r2SCAN meta-GGA run on CoBO₃ (space group P3̄1c) finished: bulk elastic modulus = 238 GPa
Boltzmann equation in PET-MAD, on a structure that the potential relaxed and DFT didn't run on MgGeTeO₆ (space group P4₂nm), temperature: 300, grain: 20 finished: mean LTC in 20 nm grains at 300 K from Boltzmann transport calculations using a machine-learned force field = 6.39 W/(m·K)
r2SCAN meta-GGA run on SiO₂ (space group P4̄2₁m) finished: high-frequency dielectric constant = 1.83, min. optical phonon freq. (Γ point) = -15 cm^-1, highest zone-centre vibrational frequency including the LO shift = 1257 cm^-1 [experimental value: SiO2 (amorphous): electronic permittivity 2.15 (high-frequency dielectric constant)]
DFT (PBEsol) run on intermetallic Li₄Ir (space group I4/m) finished: volume = 13.7 A^3/atom
r2SCAN meta-GGA run on CaRu2H6 (space group Pnma) finished: shear modulus μ = 63 GPa, tensile modulus = 158 GPa
r2SCAN+U run on Fe₉O₁₀ (iron oxide) (space group P1̄) finished: ΔE_f = -1.48 eV per atom
r2SCAN meta-GGA run on Ba6AuIn7O16 (space group I-42d) finished: calculated smallest direct band-gap energy E_g,dir = 2.26 eV
r2SCAN+rVV10 run on MgCd₄Se₅ (magnesium cadmium selenide) (space group I4̄) finished: shear modulus μ = 15 GPa, tensile modulus = 41 GPa
r2SCAN meta-GGA run on intermetallic Fe₄CoNi (space group P3̄m1) finished: shear modulus μ = 88 GPa, tensile modulus = 229 GPa
the Bethe-Salpeter equation (on r2SCAN's bands) run on Ba₄YBi₂TaO₁₂ (space group P2/m) finished: E_b^BSE (lowest singlet exciton) = 0.339 eV, singlet–triplet energy gap ΔE_ST = 172.9 meV, oscillator strength of the first bright exciton along its strongest polarization direction = 5.3 per nm³, total oscillator strength of the lowest bright exciton = 1.76 per nm³, energy spacing from the lowest singlet exciton (S_1) to the first nondark one = 0.000 meV, E(first bright exciton) − E(S_1) = 0.000 meV
HSE06 hybrid DFT run on Te₄S (space group C2) finished: calculated bandgap energy = 0.96 eV
r2SCAN meta-GGA run on HfTaCN (space group R-3m) finished: volume = 11.4 A^3/atom
AMSET without the carriers' screening of phonons (r2SCAN's bands fitted to HSE06's, with spin-orbit coupling) run on Ag₂MgGeTe₄ (space group Pc) finished: p-type carrier mobility at 900 K computed with AMSET = 18 cm²/(V s), p-type PF_max (AMSET, 900 K) = 14.4 μW/(cm K²), S (AMSET, p = 10¹⁹ cm⁻³, T = 900 K) = 436 uV/K, ZT_max (p-type, T = 900 K, κ_ph assumed) = 0.91, μ_h (AMSET, 900 K, second-best axis) = 19 cm²/(V s), inverse hole lifetime due to polar phonons in the impurity-free crystal at 900 K = 104.5 per ps
r2SCAN+rVV10 run on LiAgTe₆ (lithium silver telluride) (space group P1), (1̄21) surface finished: γ_surf = 0.33 J m-2
r2SCAN+U run on beta-BiFeO₃, gap: HSE06, wavelength: 496, thickness: 200 finished: calculated Kane energy parameter of the lowest vertical band-to-band transition = 0.19 eV
r2SCAN's bands fitted to HSE06's (with spin-orbit coupling) run on Cu2ZnSiTeS3 (space group Cm) finished: input bandgap (HSE06+SOC) = 1.84 eV